Simulation summary

Compound  System  Theory  Unit cell dimension a [Å]  Cell length b [Å]  ⟨dNN⟩ [Å]  Thickness between the outermost atoms [Å]
silicon(IV) oxide  slab model of the (0001) surface, about 7 Å thick  DFT-PBEsol  4.948  8.570  1.589  6.425